When Mg$_3$Au$_4$ (R$\bar{3}$, no. 148) is calculated with r2SCAN, the electrons per atom (filled shells, Au 5d) is 9.8 and the band centre from the Fermi level (filled shells, Au 5d) is -4.92 eV.
When CaAu2Si2 (P4/nmm) is calculated with r2SCAN, the resistivity times mean free path along worst axis is 18.2 ×10⁻¹⁶ Ω m².